First-principles data

Al at the Σ5 (001) twist grain boundary in fcc Cu, substituting for Cu, 1.56 solute atoms per nm²
functional: r2SCAN meta-GGA
nearest-neighbour Al–Cu spacing (minimum): 2.62 Å
q_Bader(Al solute): 1.48 e
normal expansion relative to the clean grain boundary: 0.04 Å